First-principles data

Ga_Al near the Al<sub>2</sub>O<sub>3</sub>/Al<sub>0.25</sub>Ga<sub>0.75</sub>N(0001) interface, 2.2 Å into the amorphous Al2O3 from interface 1, the Ga face, (0001), of Al0.25Ga0.75N against Al2O3, at a site bonded to 5 O, Fermi level at the VBM of Al0.25Ga0.75N, against α-Ga and fcc Al / HISS (remark: one site in one model; a hybrid's energy for a metal is a doubtful reference; not checked against measurements) / E^f (q = 0): 2.95 eV
3C-GaP, Zn<sub>Ga</sub>–H<sub>i</sub>, charge -1, spin 1/2, about Cs symmetry, nucleus: P with 4 Ga at 2.36 to 2.38 Å, 2.38 Å from the atom with the most spin, mean of 2 alike / PBEsol on HSE06 geometries (remark: this charge is never the stable one) / N↑ − N↓ in the atom's Voronoi cell: 0.036 electrons